DFT results

RbKCu2O2 (Amm2) / HSE12s / maximum phonon frequency at Γ (simulation cell): 630.4 1/cm / mixing enthalpy with respect to Cmcm KCuO and Cmcm RbCuO: 5.708 meV atom⁻¹
BaISe (C2/m, No. 12) / PET-OMat-S (machine-learned potential) / maximum phonon frequency at Γ (simulation cell): 258.9 1/cm
La2MnO4 (I4/mmm, No. 139), at p = 16 GPa / r²SCAN / maximum phonon frequency at Γ (simulation cell): 707.1 1/cm / maximum spin magnetic moment on a single atom: 2.559 Bohr magnetons
BaMgSSe (Pmm2, No. 25) / r²SCAN / maximum phonon frequency at Γ (simulation cell): 321.1 1/cm / mixing enthalpy with respect to Pmmn BaMgS2 and Pmmn BaMgSe2: 15.42 meV atom⁻¹
Be3Se4Zn (P-43m, No. 215) / PBEsol / maximum phonon frequency at Γ (simulation cell): 554.3 1/cm / mixing enthalpy with respect to F-43m ZnSe and F-43m BeSe: 23.21 meV atom⁻¹
Ag2Te (disilver telluride) (P212121, No. 19) / SOGGA / maximum phonon frequency at Γ (simulation cell): 174.9 1/cm
In2SSe2 (Cm, No. 8) / PBEsol / maximum phonon frequency at Γ (simulation cell): 332.4 1/cm
AuMo2 (Fmmm, No. 69) / PET-OMat-S (machine-learned potential) / maximum phonon frequency at Γ (simulation cell): 206.8 1/cm